First-principles data

crystal	space group	system	functional	result
Cu₄LaBa₂O₈	Cmmm	-	DFT-r2SCAN	mean atomic volume 13.9 Å3/atom
Ba5SrIr4O18	C2	-	DFT-r2SCAN	crystal density 7.57 g cm⁻³; decomposition energy ΔEd (compound minus competing phases) 8 meV/atom; atomisation energy per atom 5.17 eV per atom
IrNiLiF₆	P4₂nm	-	r2SCAN+U	mean atomic volume 11.2 Å3/atom
Rh2Ge	Pnma	(001) surface	DFT-r2SCAN	electron work function 4.64 eV
GeSiS₃	P2₁/c	-	DFT-HSE06	calculated Eg^dir 2.90 eV; calculated electronic band gap Eg with SOC included 2.89 eV
Bi8ScIr7O32	P1	-	r2SCANh	formation energy -1.09 eV per atom
Bi₃NaSe₅	C2/m	-	the study of doping limits (r2SCAN+rVV10, against HSE06's band edges)	p-type Fermi-level pinning energy above the valence-band maximum 0.71 eV; n-type doping limit below the conduction band minimum 0.10 eV
CuNi₃	I4/mmm	-	DFT-r2SCAN	net magnetization 0.48 μB per atom
spinel MgLu₂Se₄	-	-	the study of doping limits (r2SCAN, against HSE06's band edges)	n-type doping limit below the conduction band minimum -0.73 eV; p-type Fermi-level pinning energy above the valence-band maximum 0.03 eV; lower of the two doping limits, each measured into the gap from its band edge -0.73 eV
IrLa₄	I4₁/amd	-	DFT-r2SCAN	mean atomic volume 35.3 Å3/atom
Nd₂PbSi₂S₈	Cc	-	DFT-r2SCAN	self-trapped hole (STH) level above Ev 1.16 eV; self-trapping energy for holes 0.30 eV
PtNi₂Si(101) surface	I4/mcm	-	RPBE	ΔE_H (RPBE) -0.50 eV; ΔE_S (RPBE) -1.138 eV; RPBE adsorption energy difference E_ads(H) − E_ads(S) 0.64 eV
HfRbF₅	Cmce	-	DFT-r2SCAN	calculated Eg^dir 7.51 eV
Ti₃Lu₄O₁₂(001) surface	P1̄	-	DFT-r2SCAN	E_surf 1.03 J m-2
wolframite-type magnesium molybdate	-	Cᵢ	r2SCAN, against HSE06's band edges	depth of the deepest CTL from the closest band edge 1.87 eV
Pt₄Te₃I₄	P1̄	-	r2SCAN+rVV10	incompressibility 22 GPa